Simulation summary

At the DFT-r2SCAN level, HfFe4Ni [F-43m] shows a C44 of 93.15 GPa, a largest single-site spin moment (m_max) of 2.536 Bohr magnetons, a mixing energy relative to HfFe5 and HfNi5 in the F-43m structure of 121.0 meV per atom, a Poisson's ratio (Voigt–Reuss–Hill average) of 0.287, a longitudinal sound speed in the polycrystalline material of 5.256 km/s and a shear sound speed (polycrystalline) of 2.872 km/s.

At the DFT-PBEsol level, Sr4As2Te [Fd-3m] shows a C44 of 10.21 GPa and a Poisson's ratio (Voigt–Reuss–Hill average) of 0.416.

According to PET-OMat-S (machine-learned potential), La2YSb2 [P4/mbm] has a C44 of 42.65 GPa, a Poisson's ratio (Voigt–Reuss–Hill average) of 0.241, a longitudinal sound speed in the polycrystalline material of 3.897 km/s, a shear sound speed (polycrystalline) of 2.277 km/s and a θD from elastic constants of 237.6 K.

According to SevenNet-l3i5 (machine-learned potential), Ba2Mg6Ge3 [P-62m] has a C44 of 15.19 GPa, a Poisson's ratio (Voigt–Reuss–Hill average) of 0.292, a longitudinal sound speed in the polycrystalline material of 4.104 km/s, a shear sound speed (polycrystalline) of 2.226 km/s and a θD from elastic constants of 246.3 K.

At the SevenNet-0 (machine-learned potential) level, La3Rh2In3 [P-62m] shows a C44 of 17.26 GPa, a Poisson's ratio (Voigt–Reuss–Hill average) of 0.387, a longitudinal sound speed in the polycrystalline material of 3.349 km/s, a shear sound speed (polycrystalline) of 1.437 km/s and a θD from elastic constants of 163.0 K.

At the SevenNet-0 (machine-learned potential) level, ordered Nb2W0.5Mo2.5 [P4/mmm] shows a C44 of 24.87 GPa, a Poisson's ratio (Voigt–Reuss–Hill average) of 0.435, a longitudinal sound speed in the polycrystalline material of 5.126 km/s, a shear sound speed (polycrystalline) of 1.736 km/s and a θD from elastic constants of 229.2 K.

According to PET-OMat-S (machine-learned potential), Co2Ni3Cu2 [I4mm] has a C44 of 111.1 GPa, a Poisson's ratio (Voigt–Reuss–Hill average) of 0.304, a longitudinal sound speed in the polycrystalline material of 5.627 km/s, a shear sound speed (polycrystalline) of 2.988 km/s and a θD from elastic constants of 446.1 K.

At the HISS level, Cs2PdH4 [I4/mmm] shows a C44 of 5.21 GPa, a Poisson's ratio (Voigt–Reuss–Hill average) of 0.314, a longitudinal sound speed in the polycrystalline material of 2.332 km/s, a shear sound speed (polycrystalline) of 1.214 km/s and a θD from elastic constants of 138.7 K.

At the rVV10 level, ordered GeTe0.25Se0.75 [R-3m] shows a C44 of 11.76 GPa, a maximum zone-centre vibrational frequency of the computational cell of 227.0 1/cm, a mixing energy relative to GeTe and GeSe in the R-3m structure of 5.482 meV per atom and a Poisson's ratio (Voigt–Reuss–Hill average) of 0.248.

According to DFT-HSE06, MgLuNO [P4/mmm] has a C44 of 139.8 GPa, a Poisson's ratio (Voigt–Reuss–Hill average) of 0.191, a longitudinal sound speed in the polycrystalline material of 6.580 km/s, a shear sound speed (polycrystalline) of 4.069 km/s and a θD from elastic constants of 584.4 K.

According to SevenNet-0 (machine-learned potential), Sc2InSe [R-3m] (remark: doubtful: it relaxed to a cell whose proportions differ from the given one's by over 8%) has a C44 of 45.00 GPa, a Poisson's ratio (Voigt–Reuss–Hill average) of 0.334, a longitudinal sound speed in the polycrystalline material of 4.617 km/s, a shear sound speed (polycrystalline) of 2.303 km/s and a θD from elastic constants of 272.5 K.

At the MACE-MPA-0 (machine-learned potential) level, Pt5PdCu4 [P4/mmm] shows a C44 of 90.36 GPa, a Poisson's ratio (Voigt–Reuss–Hill average) of 0.339, a longitudinal sound speed in the polycrystalline material of 4.100 km/s, a shear sound speed (polycrystalline) of 2.023 km/s and a θD from elastic constants of 279.5 K.

At the DFT-PBEsol level, Ca2AuO2Cl [R-3m] shows a C44 of 17.10 GPa, a Poisson's ratio (Voigt–Reuss–Hill average) of 0.344, a longitudinal sound speed in the polycrystalline material of 4.301 km/s, a shear sound speed (polycrystalline) of 2.098 km/s and a θD from elastic constants of 265.4 K.

At the PET-OMat-S (machine-learned potential) level, Hf2Ni4ZnGa [P-3m1] shows a C44 of 57.69 GPa, a Poisson's ratio (Voigt–Reuss–Hill average) of 0.327, a longitudinal sound speed in the polycrystalline material of 4.787 km/s, a shear sound speed (polycrystalline) of 2.428 km/s and a θD from elastic constants of 333.2 K.

According to Stillinger-Weber (force field), ordered Hg0.4Zn0.6Te [R3m] has a C44 of 14.47 GPa, a Poisson's ratio (Voigt–Reuss–Hill average) of 0.338, a longitudinal sound speed in the polycrystalline material of 3.276 km/s, a shear sound speed (polycrystalline) of 1.621 km/s and a θD from elastic constants of 173.7 K.

According to MACE-MPA-0 (machine-learned potential), CsMnBiCl6 [P312] has a C44 of 2.95 GPa, a Poisson's ratio (Voigt–Reuss–Hill average) of 0.331, a longitudinal sound speed in the polycrystalline material of 2.291 km/s, a shear sound speed (polycrystalline) of 1.152 km/s and a θD from elastic constants of 115.4 K.

At the DFT-PBEsol level, calcium fluoride [P42/mnm] shows a C44 of 25.30 GPa and a Poisson's ratio (Voigt–Reuss–Hill average) of 0.346. As measured, CaF2 (Fm-3m) has a Poisson's ratio of 0.28 (single crystal, typical value).

According to MACE-MPA-0 (machine-learned potential), Ti7Cu3Al4 [P4mm] has a C44 of 93.25 GPa and a Poisson's ratio (Voigt–Reuss–Hill average) of 0.309.

According to PET-MAD-S 1.6 (machine-learned potential), Sr2Ir3Rh [R-3m] has a C44 of 50.25 GPa, a Poisson's ratio (Voigt–Reuss–Hill average) of 0.348, a longitudinal sound speed in the polycrystalline material of 4.050 km/s, a shear sound speed (polycrystalline) of 1.953 km/s and a θD from elastic constants of 244.8 K.

At the EAM (force field) level, Ta8Ni [I4/mmm] shows a C44 of 83.99 GPa, a Poisson's ratio (Voigt–Reuss–Hill average) of 0.355, a longitudinal sound speed in the polycrystalline material of 3.881 km/s, a shear sound speed (polycrystalline) of 1.841 km/s and a θD from elastic constants of 238.7 K.

At the MACE-MPA-0 (machine-learned potential) level, Mg2Zr2Cd [I4/mmm] shows a C44 of 60.37 GPa, a Poisson's ratio (Voigt–Reuss–Hill average) of 0.301, a longitudinal sound speed in the polycrystalline material of 4.366 km/s, a shear sound speed (polycrystalline) of 2.329 km/s and a θD from elastic constants of 277.0 K.

According to PET-OMat-S (machine-learned potential), Y2Ni2Se [R-3m] has a C44 of 35.62 GPa, a Poisson's ratio (Voigt–Reuss–Hill average) of 0.337, a longitudinal sound speed in the polycrystalline material of 4.425 km/s, a shear sound speed (polycrystalline) of 2.196 km/s and a θD from elastic constants of 268.3 K.

At the MEAM (force field) level, TiNi3Al4 [I4/mmm] (remark: doubtful: it relaxed to a cell whose proportions differ from the given one's by over 8%) shows a C44 of 100.9 GPa, a Poisson's ratio (Voigt–Reuss–Hill average) of 0.310, a longitudinal sound speed in the polycrystalline material of 6.769 km/s, a shear sound speed (polycrystalline) of 3.555 km/s and a θD from elastic constants of 498.5 K.

According to SevenNet-l3i5 (machine-learned potential), BaIr4Si4 [I4/m] has a C44 of 56.55 GPa, a Poisson's ratio (Voigt–Reuss–Hill average) of 0.362, a longitudinal sound speed in the polycrystalline material of 4.432 km/s, a shear sound speed (polycrystalline) of 2.059 km/s and a θD from elastic constants of 264.3 K.

At the PET-OMat-S (machine-learned potential) level, Y2SnC [P63/mmc] shows a C44 of 39.96 GPa, a Poisson's ratio (Voigt–Reuss–Hill average) of 0.234, a longitudinal sound speed in the polycrystalline material of 4.893 km/s, a shear sound speed (polycrystalline) of 2.881 km/s and a θD from elastic constants of 336.3 K.

According to PET-MAD-S 1.6 (machine-learned potential), LaRhNP [P4/nmm] has a C44 of 76.38 GPa, a Poisson's ratio (Voigt–Reuss–Hill average) of 0.279, a longitudinal sound speed in the polycrystalline material of 5.728 km/s, a shear sound speed (polycrystalline) of 3.171 km/s and a θD from elastic constants of 419.5 K.

At the PET-OMat-S (machine-learned potential) level, Sr2AuN [R3m] shows a C44 of 23.95 GPa, a Poisson's ratio (Voigt–Reuss–Hill average) of 0.270, a longitudinal sound speed in the polycrystalline material of 3.369 km/s, a shear sound speed (polycrystalline) of 1.893 km/s and a θD from elastic constants of 215.0 K.

According to MACE-MPA-0 (machine-learned potential), Ba2Au2SnAs [P-6m2] has a C44 of 22.36 GPa, a Poisson's ratio (Voigt–Reuss–Hill average) of 0.265, a longitudinal sound speed in the polycrystalline material of 3.001 km/s, a shear sound speed (polycrystalline) of 1.696 km/s and a θD from elastic constants of 179.8 K.

At the r²SCAN+D3(BJ) level, Al4SeS3Cl4 [P3m1] shows a C44 of 5.61 GPa, a mixing energy relative to AlSCl and AlSeCl in the P3m1 structure of 2.198 meV per atom and a Poisson's ratio (Voigt–Reuss–Hill average) of 0.265.

According to PET-MAD-S 1.6 (machine-learned potential), Y3PtPd2Sn3 [P-62m] has a C44 of 55.60 GPa, a Poisson's ratio (Voigt–Reuss–Hill average) of 0.286, a longitudinal sound speed in the polycrystalline material of 4.193 km/s, a shear sound speed (polycrystalline) of 2.296 km/s and a θD from elastic constants of 273.1 K.

According to SevenNet-0 (machine-learned potential), SrCa2Al [P4mm] has a C44 of 10.33 GPa, a Poisson's ratio (Voigt–Reuss–Hill average) of 0.332, a longitudinal sound speed in the polycrystalline material of 3.695 km/s, a shear sound speed (polycrystalline) of 1.852 km/s and a θD from elastic constants of 185.2 K.

According to PET-OMAD-S+D3(BJ) (machine-learned potential), ordered In0.6Ga0.4P0.4Sb0.6 [R3m] has a C44 of 19.84 GPa, a Poisson's ratio (Voigt–Reuss–Hill average) of 0.326, a Vickers hardness predicted by an empirical model of 3.304 GPa, a longitudinal sound speed in the polycrystalline material of 3.918 km/s, a shear sound speed (polycrystalline) of 1.992 km/s and a θD from elastic constants of 220.4 K.